Q: What does r2SCAN+U give for Li2CoO3 (Fdd2)?
A: The formation energy is -1.68 eV/atom.

Q: What does DFT (PBE) give for BaLaTi<sub>2</sub>O<sub>6</sub> (Fm-3m)?
A: The bulk modulus is 174 GPa.

Task: estimate the DFT (r2SCAN) result for NpSc<sub>2</sub>Hf<sub>2</sub>Pt<sub>5</sub> (Cmcm).
Answer: density 14.22 g/cm³, cohesive energy 6.54 eV/atom and states at Fermi level 0.639 per eV per atom

Task: estimate the DFT (r2SCAN) result for Hf(SO<sub>3</sub>)<sub>2</sub> (P2<sub>1</sub>/c).
Answer: formation energy -2.04 eV/atom

Task: estimate the hybrid DFT (HSE06) result for KLiF<sub>2</sub> (Pna2<sub>1</sub>).
Answer: theoretical least direct gap 8.68 eV

Q: What does DFT (r2SCAN) give for Li<sub>5</sub>NiSb<sub>2</sub> (Pmmn)?
A: The formation energy is -0.54 eV/atom.

Q: What does r2SCAN+rVV10 give for KVMo<sub>2</sub>O<sub>8</sub> (P-3m1)?
A: The volume is 15.8 Å³/atom.

Q: What does DFT (PBE) give for ilmenite-type ZnMnO<sub>3</sub>?
A: The largest atomic moment is 2.39 μB, the magnetisation is 0.00 T and the lead of parallel spins over the best other order is -9 meV per magnetic atom.

Q: What does derived from the RPA on formation and cohesion (on PBEsol's orbitals) give for V<sub>2</sub>P (Pnma)?
A: The formation energy per P atom by the RPA is -2.46 eV.

Q: What does r2SCAN+rVV10 give for Tl<sub>2</sub>TeCl<sub>6</sub> (Fd-3m)?
A: The net magnetic moment is 0.00 μB/atom.

Task: estimate the r2SCAN+U+rVV10 result for NaY6CoI12 (R-3).
Answer: net magnetic moment 0.00 μB/atom

Task: estimate the DFT (PBE) result for Hf<sub>2</sub>Zr<sub>2</sub>Cu (I4/mmm) (NSP calculation).
Answer: formation energy -0.06 eV/atom

Q: What does DFT (r2SCAN) give for CoMnN2 (R3m)?
A: The density is 5.75 g/cm³, the energy above competing phases is 103 meV/atom, the cohesive energy is 4.58 eV/atom and the states at Fermi level is 0.31 per eV per atom.

Task: estimate the DFT (r2SCAN) result for LiV<sub>3</sub>N<sub>4</sub> (Pnnm).
Answer: net magnetic moment 0.00 μB/atom

Task: estimate the r2SCAN+rVV10 result for LaFeI3Cl3 (R3).
Answer: formation energy -1.43 eV/atom

Q: What does r2SCAN+rVV10 give for (NH4)2B4O7·H2O (Fdd2)?
A: The volume is 7.7 Å³/atom.